When a two-dimensional crystal of 1T-CrTe2 (2-layer) is calculated with optB88-vdW, the workfunction is 5.28 eV.
When ordered Hf0.5Zr0.25Ti0.25N (C2/m, No. 12) is calculated with PET-OMat-S (machine-learned potential), the modulus of rigidity (Hill average) is 138.0 GPa, the Young's modulus (Voigt–Reuss–Hill average) is 348.0 GPa, the isotropic Poisson ratio (VRH) is 0.261, the longitudinal sound velocity v_l (polycrystalline) is 6.500 km/s, the speed of sound (shear waves, polycrystal) is 3.698 km/s and the Debye temperature from elastic constants is 544.5 K.